Task: estimate the rev-vdW-DF2 result for rhombohedral Bi2S2Se (R-3m) (remark: without LO-TO splitting).
Answer: highest-frequency Γ mode without LO–TO splitting 247 cm⁻¹

Q: What does r2SCAN meta-GGA give for monoclinic CoInSi (P21/m) (remark: without LO-TO splitting)?
A: The highest-frequency Γ mode without LO–TO splitting is 402 cm⁻¹.

Q: What does DFT (PBEsol) give for orthorhombic ordered Mg0.75Cd0.25O (Pmmm) (+1.5% [100] uniaxial strain, lateral dimensions fixed) (remark: without LO-TO splitting)?
A: The highest-frequency Γ mode without LO–TO splitting is 551 cm⁻¹.

Task: estimate the DFT (PBEsol) result for cubic NbMo3 (Fm-3m) (remark: without LO-TO splitting).
Answer: highest-frequency Γ mode without LO–TO splitting 250 cm⁻¹

Q: What does PET-MAD-S 1.6 (machine-learned potential) give for cubic ordered Zn2Si0.5Ge0.5O4 (F-43m) (remark: without LO-TO splitting)?
A: The highest-frequency Γ mode without LO–TO splitting is 795 cm⁻¹.

Q: What does r2SCAN meta-GGA give for orthorhombic Hf2Mo (Cmcm) (remark: without LO-TO splitting)?
A: The highest-frequency Γ mode without LO–TO splitting is 192 cm⁻¹.

Task: estimate the DFT (PBEsol) result for tetragonal Cu2HgPbS4 (I-42m) ((001) biaxial strain, ε = -1%) (remark: without LO-TO splitting).
Answer: highest-frequency Γ mode without LO–TO splitting 293 cm⁻¹

Q: What does DFT-LDA give for NiAs-type scandium monotelluride (under uniaxial strain of +2% in the [1-100] direction) (remark: without LO-TO splitting)?
A: The highest-frequency Γ mode without LO–TO splitting is 235 cm⁻¹.

Task: estimate the DFT (PBEsol) result for tetragonal IrCu7 (P4/mmm) (remark: without LO-TO splitting).
Answer: highest-frequency Γ mode without LO–TO splitting 254 cm⁻¹

Task: estimate the r²SCAN+D4 result for rhombohedral LiCa2AgBr6 (R3) (at the lattice parameters of LiCa2AgCl6) (remark: without LO-TO splitting).
Answer: highest-frequency Γ mode without LO–TO splitting 332 cm⁻¹

Q: What does HSE06 hybrid DFT give for LaZn2Ga3 (P6/mmm) (remark: without LO-TO splitting)?
A: The highest-frequency Γ mode without LO–TO splitting is 218 cm⁻¹.

Task: estimate the HSE06 hybrid DFT result for cubic Zr2MoAu (Fm-3m) (remark: without LO-TO splitting).
Answer: highest-frequency Γ mode without LO–TO splitting 191 cm⁻¹